Calculated properties

3R beta-CuCNS [R3m] was studied in r²SCAN, where its median optical transition energy equals 5.536 eV.
KRbU2O6 [Fm-3m] was studied in sX-LDA (remark: doubtful: the result may have an error that comes from the set-up or the analysis), where its median optical transition energy equals 10.55 eV.
Within rev-vdW-DF2, ordered Sn0.5Ge0.5O [Pc] is found to have a median optical transition energy of 4.662 eV.
Within HSE06+BSE, cinnabar-type mercury telluride (-1.2% uniaxial deformation along [0001]) is found to have a median optical transition energy of 3.047 eV.
Within r²SCAN, aluminum telluride [I41md] is found to have a median optical transition energy of 5.124 eV.
Within EV93, Mg2AgO6I [R3] is found to have a median optical transition energy of 9.521 eV.
Within r²SCAN, ZnTe [P42/mnm] is found to have a median optical transition energy of 4.732 eV.
Within r²SCAN, ZnBiNO [P4/nmm] (under an applied pressure of 12 GPa) is found to have a median optical transition energy of 4.881 eV.